DFT results

Compound & System & Functional & Remark & Result \\
\hline
interstitial O near the interface of amorphous Al2O3 on monolayer MoS2 & 2.1 Å into the amorphous Al2O3 from interface 1, bonded to 1 Al + 1 O at charge +2, bonded to 2 Al + 1 H at charge -2 & HISS & one site in one model; one charge is only metastable; the glass itself may hold the carrier; its depth differs with its charge; the same calculation in HSE06 missed its lab check & Et − EV (+1/0, ML MoS₂) -0.04 eV \\
interstitial H near the interface of amorphous SiO2 on monolayer MoS2 & 0.4 Å into the monolayer MoS2 from interface 2, bonded to 1 O at charge +1, bonded to 1 S at charge -1 & HISS & one site in one model; includes a wider rearrangement of the stack; the same calculation in HSE06 missed its lab check & Et − EV (+1/-1, ML MoS₂) 1.98 eV \\
interstitial O near the interface of amorphous HfO2 on monolayer MoS2 & 0.0 Å into the monolayer MoS2 from interface 2, bonded to 1 Hf + 1 S at charge 0, bonded to 1 Hf + 1 S at charge -2 & HSE06+D3(BJ) & one site in one model; includes a wider rearrangement of the stack; not converged with the cell's size; this method missed its lab check & Et − EV (0/-2, ML MoS₂) 1.99 eV; (0/-2) charge transition level relative to the monolayer MoS₂ CBM, measured downward 0.13 eV; defect level (0/-2) above EV of a-HfO₂ 2.90 eV; trap depth below the conduction band of amorphous HfO₂, 0/-2 transition 2.65 eV \\